DFT results

compound	symmetry	case	functional	remark	frequency below which phonons contribute 50% of κ$_{L}$ [THz]	phonon mean free path Λ corresponding to a normalized cumulative thermal conductivity of 50% [nm]
3C-SiC	-	Mg-on-C substitution (Mg$_{C}$), charge state +4, off-site Mg (interstitial–vacancy-like), free-carrier scattering neglected, defect concentration 1×10²⁰ cm⁻³, 300 K, RTA	HSE06 (partly with r2SCAN force constants) + T-matrix and Boltzmann transport	the same calculation in r2SCAN missed its lab check on dopants that give free carriers; the defect's scattering is probably a little low; may not be converged in the phonon mesh; from a small supercell, whose images affect the defect strongly	1.9	3400
ZnInGaO$_{4}$	R3m, #160	Au-on-In substitution (Au$_{In}$), ordered model, q = +2, n$_{def}$ = 1×10²⁰ cm⁻³, T = 300 K, BTE-RTA without phonon-carrier scattering	r2SCAN + T-matrix and Boltzmann transport	this method missed its lab check on dopants that give free carriers; the defect's scattering is probably a little low; the change in the bonds probably reaches beyond the atoms calculated; the real, disordered material conducts heat much less well	1.5	240
rutile SnO2	P42/mnm	In on Sn's site, charge -1, no free-carrier scattering, 1e20 defects/cm³, 300 K, relaxation-time approximation	PBEsol (partly with r2SCAN force constants) + T-matrix and Boltzmann transport	the same calculation in r2SCAN missed its lab check on dopants that give free carriers; the defect's scattering is probably a little low	2.9	65
corundum (Al$_{2}$O$_{3}$)	-	Cu-on-Al substitution (Cu$_{Al}$), charge state -2, off-center Cu, free-carrier scattering neglected, defect concentration 1×10²⁰ cm⁻³, 300 K, RTA	r2SCAN + T-matrix and Boltzmann transport	this method missed its lab check on dopants that give free carriers; the defect's scattering is probably a little low; may not be converged in the phonon mesh	4.6	41
B3 AlP	-	O at an interstitial site (O$_{i}$), q = -2, defect density 1×10²⁰ cm⁻³, RTA at 300 K, without phonon-carrier scattering	r2SCAN + T-matrix and Boltzmann transport	this method missed its lab check on dopants that give free carriers; the defect's scattering is probably a little low	2.1	380
Ge	-	substitutional O impurity (O$_{Ge}$), RTA, T = 300 K, q = -1, S = 1/2, O displaced into an interstitial-vacancy-like configuration, defect density 1e20 cm⁻³, without electron-phonon scattering	r2SCAN + T-matrix and Boltzmann transport	this method missed its lab check on dopants that give free carriers; leaves out scattering by the defect's spin or reorientation; rough, as an atom is too loosely held to be harmonic	0.85	390
AlAs	-	Sb-on-As substitution (Sb$_{As}$), defect charge q = 0, n$_{def}$ = 1 × 10^20 cm^-3, T = 300 K, RTA solution	r2SCAN + T-matrix and Boltzmann transport	this method missed its lab check	1.9	270
β-Si$_{3}$N$_{4}$	-	Ta-on-Si substitution (Ta$_{Si}$), q = +1, defect density 1×10²⁰ cm⁻³, RTA at 300 K, without phonon-carrier scattering	HSE06 (partly with r2SCAN force constants) + T-matrix and Boltzmann transport	the same calculation in r2SCAN missed its lab check on dopants that give free carriers; the defect's scattering is probably a little low; this method makes the pure crystal's conductivity far too high	6.1	37